Calculated properties

wurtzite cadmium selenide (P6_3mc, no. 186), substitutional Bi on the Se site, chemical potentials referenced to the elemental phases by DFT-HSE06 (remark: not checked against measurements) -> formation energy with Fermi level in mid gap 3.05 eV, most stable charge with Fermi level in mid gap 0.00 e, formation energy with Fermi level at valence band top (charge +3) 1.67 eV, formation energy with Fermi level at valence band top (charge +1) 2.49 eV, formation energy with Fermi level at valence band top (charge 0) 3.05 eV, formation energy with Fermi level at valence band top (charge -1) 4.13 eV
Ga7AlAs8 (F-43m, no. 216), substitutional Ti on the Ga site, ordered alloy, Wyckoff 24g, coordinated by 4 As at an average 2.46 Å, chemical potentials set to the elemental phases (all Δμ = 0) by r2SCAN with HSE06 band edges (remark: not checked against measurements) -> formation energy with Fermi level in mid gap 0.46 eV, most stable charge with Fermi level in mid gap 0.00 e
zinc-blende aluminium phosphide, substitutional Ba on the Al site, chemical potentials referenced to the elemental phases by r2SCAN with HSE06 band edges (remark: not converged with the cell's size; not checked against measurements) -> formation energy with Fermi level in mid gap 2.60 eV, most stable charge with Fermi level in mid gap 0.00 e
zinc-blende GaSb (F-43m), Ca on Ga's site, with the pure elements as reservoirs by r2SCAN+rVV10 with HSE06 band edges (remark: an unsure finite-size correction; not checked against measurements) -> formation energy with Fermi level in mid gap 0.15 eV, most stable charge with Fermi level in mid gap -1 e
Al4Sb3As (P-43m, no. 215), substitutional Ni on the Al site, ordered alloy, elemental reference states for all atomic chemical potentials by DFT-HSE06 (remark: a hybrid suits this metal reservoir poorly; not checked against measurements) -> formation energy with Fermi level in mid gap 1.17 eV, most stable charge with Fermi level in mid gap -1 e, formation energy with Fermi level at valence band top (charge 0) 1.79 eV, formation energy with Fermi level at valence band top (charge -1) 1.89 eV, formation energy with Fermi level at valence band top (charge -2) 3.22 eV
normal spinel magnesium aluminum oxide, substitutional Re on the Al site, chemical potentials referenced to the elemental phases by r2SCAN with HSE06 band edges (remark: not checked against measurements) -> formation energy with Fermi level in mid gap 6.14 eV, most stable charge with Fermi level in mid gap 1 e
MgZnSe2 (P-4m2, no. 115), substitutional Bi on the Zn site, ordered alloy, elemental reference states for all atomic chemical potentials by rev-vdW-DF2 with HSE06 band edges (remark: not checked against measurements) -> formation energy with Fermi level in mid gap 1.82 eV, most stable charge with Fermi level in mid gap 1 e
rhombohedral BTO (R3m, no. 160), interstitial Mo atom, chemical potentials referenced to the elemental phases by rev-vdW-DF2 with HSE06 band edges (remark: a lower state may be missing; an unsure finite-size correction; the guest may have taken a host atom's site; not checked against measurements) -> formation energy with Fermi level in mid gap 2.71 eV, most stable charge with Fermi level in mid gap 6 e
Al2SbAs (P-4m2, no. 115), substitutional Ir on the Al site, ordered alloy, elemental reference states for all atomic chemical potentials by rev-vdW-DF2 with HSE06 band edges (remark: not checked against measurements) -> formation energy with Fermi level in mid gap 2.26 eV, most stable charge with Fermi level in mid gap 0.00 e
GaAl3P4 (P-43m), In on Al's site, an ordered alloy, with the pure elements as reservoirs by r2SCAN with HSE06 band edges (remark: not checked against measurements) -> formation energy with Fermi level in mid gap 0.88 eV, most stable charge with Fermi level in mid gap 0.00 e
BiSbTe3 (P2/m, no. 10), interstitial Si atom, ordered alloy, elemental reference states for all atomic chemical potentials by rev-vdW-DF2 with HSE06 band edges (remark: an unsure finite-size correction; a lower state may be missing; not checked against measurements) -> formation energy with Fermi level in mid gap 1.47 eV, most stable charge with Fermi level in mid gap 2 e
MgZn3Se4 (P-43m, no. 215), substitutional Ge on the Mg site, ordered alloy, elemental reference states for all atomic chemical potentials by DFT-HSE06 (remark: not checked against measurements) -> formation energy with Fermi level in mid gap 3.31 eV, most stable charge with Fermi level in mid gap 1 e, formation energy with Fermi level at valence band top (charge +2) 0.68 eV, formation energy with Fermi level at valence band top (charge +1) 1.99 eV, formation energy with Fermi level at valence band top (charge 0) 3.51 eV